Computed values

BSF (R3m, rhombohedral); rev-vdW-DF2; formation energy from the elements: -1.54 eV per atom
Ta₂V₄C₃N₃ (P3m1, trigonal); HSE06; formation energy from the elements: -0.77 eV per atom
2H-AuAlO2 (P63/mmc); SCAN+rVV10; formation energy from the elements: -2.19 eV per atom
In₃Sb₂ (P3̄m1, trigonal); MACE-MPA-0 (machine-learned potential); formation energy from the elements: -0.02 eV per atom
K2RbPS4 (I-42m); SOGGA; formation energy from the elements: -0.93 eV per atom
Ga₂AlPSb₂ (Imm2, orthorhombic); PET-OMAD-S (machine-learned potential); formation energy from the elements: -0.19 eV per atom
ordered Ta₂W₀.₅Mo₀.₅Ru (Amm2, orthorhombic); HSE06 (remark: doubtful: it includes the strain energy of another functional's geometry); formation energy from the elements: -0.47 eV per atom
Cs₂TlInTe₂ (Pm, monoclinic), (1+1) SL; AM05 (remark: doubtful: it includes the strain energy of another functional's geometry); formation energy from the elements: -0.59 eV per atom
TiMoCAs (P6̄m2, hexagonal); PBEsol; formation energy from the elements: -0.66 eV per atom
CuPS (Pnma, orthorhombic); PBEsol+D3(BJ) (remark: doubtful: it includes the strain energy of another functional's geometry); formation energy from the elements: -0.26 eV per atom
ordered ScSb₀.₅P₀.₅ (P6₃/mmc, hexagonal); optB86b-vdW; formation energy from the elements: -1.27 eV per atom
VRuGe (P6̄m2, hexagonal); PBEsol; formation energy from the elements: -0.27 eV per atom
Bi₂O₃ (R3̄c, rhombohedral); r2SCAN (remark: doubtful); formation energy from the elements: -1.24 eV per atom [experiment: Bi2O3 (P21/c): formation enthalpy = -1.196 eV/atom (298 K)]
Pb₆CdTe₇ (I4/mmm, tetragonal); r2SCAN+rVV10; formation energy from the elements: -0.47 eV per atom
TiVRu₂N₂ (Imm2, orthorhombic); PET-OMAD-S (machine-learned potential); formation energy from the elements: -0.60 eV per atom
Hf₂Zr₄Ga₃N₃ (P1, triclinic); PBEsol; formation energy from the elements: -1.24 eV per atom
Al3GaPAs3 (R3m); PET-OMAD-S (machine-learned potential); formation energy from the elements: -0.42 eV per atom
TiAgGa2 (P4/mmm); PBEsol; formation energy from the elements: -0.33 eV per atom
Ni₂Co₃ (I4/mmm, tetragonal); LDA; formation energy from the elements: 0.14 eV per atom
ordered Mg₀.₅Cd₀.₅Sc (Fm3̄m, cubic); PBEsol; formation energy from the elements: -0.19 eV per atom
AlIn3O6 (R3); HSE06 (remark: doubtful: it includes the strain energy of another functional's geometry); formation energy from the elements: -1.95 eV per atom
NbV₂Si₆ (C222, orthorhombic); PET-OMat-S (machine-learned potential); formation energy from the elements: -0.48 eV per atom
Au₃Cu₂ (Immm, orthorhombic); SevenNet-0 (machine-learned potential) (remark: doubtful: it relaxed to a cell whose proportions differ from the given one's by over 8%); formation energy from the elements: -0.03 eV per atom
ordered In₀.₅Ga₀.₅P₀.₅Sb₀.₅ (P222₁, orthorhombic); MACE-MPA-0 (machine-learned potential); formation energy from the elements: -0.18 eV per atom
In₃AlGa₂P₆ (C2/m, monoclinic); PBEsol; formation energy from the elements: -0.08 eV per atom
ordered MgCd₁.₅Zn₀.₅Sc (P4̄m2, tetragonal); SG4; formation energy from the elements: -0.27 eV per atom
Pt₅AlSn (P4/mmm, tetragonal); optB88-vdW; formation energy from the elements: -0.45 eV per atom
In₃PBi₂ (P3m1, trigonal); SCAN (remark: doubtful: it includes the strain energy of another functional's geometry); formation energy from the elements: -0.08 eV per atom
BaTiAs2O8 (P-3); SCAN (remark: doubtful: it includes the strain energy of another functional's geometry); formation energy from the elements: -2.32 eV per atom
Ba2SnGe (Amm2); r2SCAN; formation energy from the elements: -0.77 eV per atom
CsRb₃AuI₂Cl (Pm, monoclinic); SevenNet-l3i5+D3(BJ) (machine-learned potential); formation energy from the elements: -1.44 eV per atom
NaSrInF₆ (P312, trigonal); r2SCAN; formation energy from the elements: -3.33 eV per atom